Computed values

When the ligand transfer F* + SiCl4 → Cl* + SiFCl3, which hands Cl to a top Si atom (originally bonded to 3 O and 1 F) on F-covered α-cristobalite SiO2(101), 4.9 F per nm² (simulation cell with a 1.63 nm² cross-section parallel to the surface) is calculated with r²SCAN+rVV10, the zero-point vibrational energy correction to the barrier from the adsorbed state is -0.02 eV, the ZPVE correction to the saddle-point energy relative to isolated reactants is -0.01 eV, the zero-point energy contribution to the adsorption energy prior to reaction is 0.01 eV and the change in zero-point energy from the separated reactants to the separated products is 0.00 eV.